First-principles data

According to PBE, monoclinic WO3 (space group P21/c) (+1.6% biaxial strain parallel to (001), zero out-of-plane strain) has a hole mass (harmonic mean over directions) of 1.966 m_e. At the PBEsol level, trigonal YSc2In3N6 (space group P3m1) ((0001) in-plane biaxial strain of -1%) shows a hole mass (harmonic mean over directions) of 0.428 m_e, an energy relative to the unstrained cell of 3.389 meV/atom and a mean in-plane stress, positive in tension of -4.268 GPa.